Calculated properties

At the PBEsol level, a neutral P vacancy defect (VP) in MoP (P3m1) (P-rich chemical potentials, 36 atoms per supercell, biaxial ε∥ = +1.2% in (0001)) shows a ΔEf of 3.54 eV. At the PET-OMat-S (machine-learned potential) level, a neutral In-on-Al antisite (site 1 of 3) in In2Al3Sb5 (Cm) (30-atom cell, from the pure elements) shows a ΔEf of 0.05 eV. At the WC level, neutral Hg on the Se site (HgSe) (site 2 of 2) in Hg6SSe2Te3 (P3m1) (36-atom cell, chemical potentials of the pure elements) (remark: doubtful: it includes the strain energy of another functional's geometry) shows a ΔEf of 2.78 eV. At the SevenNet-0 (machine-learned potential) level, a neutral O vacancy (site 4 of 8) in SiO2 (P1) (24-atom cell, O-rich) shows a ΔEf of 5.71 eV. According to PBE+D3(BJ), a neutral F interstitial defect (F_i) in NbMoS2Se2 (P3m1) (24-atom supercell at -0.8% equibiaxial strain parallel to (0001), pure elements as reservoirs) has a ΔEf of -0.42 eV. At the LDA level, neutral Cu on the Al site (CuAl) in Cu2AlGaSe4 (I-4) (40-atom cell, chemical potentials of the pure elements) (remark: doubtful: it includes the strain energy of another functional's geometry) shows a ΔEf of 2.18 eV. According to PET-OMAD-S (machine-learned potential), a neutral Sb vacancy defect (VSb) in TlSbPBr (R3m) (28-atom cell, chemical potentials of the pure elements) has a ΔEf of 1.97 eV. According to MACE-MPA-0 (machine-learned potential), a neutral La-on-Ag antisite in LaAgO2 (P63/mmc) (32-atom cell, from the pure elements) has a ΔEf of -2.82 eV. At the PBE level, a neutral Si vacancy (site 1 of 4) in HfZr2TiSi4 (Pm) (32-atom cell, from the pure elements) shows a ΔEf of 2.65 eV. According to PBEsol+D3(BJ), a neutral O vacancy defect (VO) in ZnCdC2O6 (R-3) (40-atom cell, chemical potentials of the pure elements) (remark: doubtful: it includes the strain energy of another functional's geometry) has a ΔEf of 4.51 eV. At the revPBE level, a neutral Al vacancy (site 2 of 4) in InAl4Sb5 (Cm) (30-atom cell, from the pure elements) (remark: doubtful: it includes the strain energy of another functional's geometry) shows a ΔEf of 2.44 eV. At the MACE-MPA-0 (machine-learned potential) level, neutral In on the Al site (InAl) in InAlSb2 (P-4m2) (32-atom cell, chemical potentials of the pure elements) shows a ΔEf of 0.10 eV. According to PET-MAD-S 1.6+D3(BJ) (machine-learned potential), a neutral S vacancy (site 1 of 3) in W2S3Se (P3m1) (24-atom cell, from the pure elements) has a ΔEf of 3.96 eV. According to PBEsol, a neutral O interstitial in HfGeO4 (I41/a) (24-atom cell, from the pure elements) has a ΔEf of 2.17 eV. At the PBEsol level, neutral C on the N site (CN) in ZrNbCN (R3m) (28-atom cell, chemical potentials of the pure elements) shows a ΔEf of 1.62 eV. At the PBEsol level, a neutral Ge vacancy defect (VGe) (5-fold site) in Hf3Ge3N8 (Imm2) (28-atom cell, chemical potentials of the pure elements) shows a ΔEf of 3.46 eV. According to PET-OMat-S (machine-learned potential), a neutral Si vacancy defect (VSi) (site 7 of 7) in Si7C5Ge2 (P1) (28-atom cell, chemical potentials of the pure elements) has a ΔEf of 0.59 eV. At the LDA level, a neutral Sn vacancy in Au5Sn (R32) (24-atom cell, Sn-rich) (remark: doubtful: it includes the strain energy of another functional's geometry) shows a ΔEf of 2.61 eV. At the LDA level, neutral Si on the Ni site (SiNi) (site 2 of 4) in Pt3Ni5Si8 (Cm) (32-atom cell, chemical potentials of the pure elements) (remark: doubtful: it includes the strain energy of another functional's geometry) shows a ΔEf of 2.12 eV. According to WC, a neutral native H interstitial (H_i) in ScNbH2 (Pmmm) (32-atom cell, chemical potentials of the pure elements) (remark: doubtful: it includes the strain energy of another functional's geometry) has a ΔEf of -0.87 eV. At the LDA level, a neutral I vacancy defect (VI) (site 4 of 6) in Pb2ClI3 (P3m1) (36-atom cell, chemical potentials of the pure elements) (remark: doubtful: it includes the strain energy of another functional's geometry) shows a ΔEf of 2.83 eV. According to PBEsol+D3(BJ), a neutral Si vacancy defect (VSi) in Cd2SiGeAs4 (I-4) (32-atom cell, chemical potentials of the pure elements) (remark: doubtful: it includes the strain energy of another functional's geometry) has a ΔEf of 2.88 eV. At the r²SCAN+SOC level, a neutral Cu vacancy (site 3 of 4) in InCu7O4 (C2/m) (24-atom cell, from the pure elements) (remark: doubtful: it includes the strain energy of another functional's geometry) shows a ΔEf of 0.64 eV. According to PBEsol, a neutral Ti vacancy (site 2 of 2) in Ti3CN2 (Immm) (30-atom cell, from the pure elements) has a ΔEf of 5.22 eV.